AM05 gives TiNbCN (Pmm2) a calculated band gap of 0.00 eV.
r2SCAN meta-GGA predicts that GaAgSrCa (F-43m) has a density of 4.678 g/cm³, a mean distance to the nearest neighbour of 3.277 Å, a lattice constant a of 7.568 Å and a mean distance from the Sr site to its 8 nearest neighbours of 3.277 Å.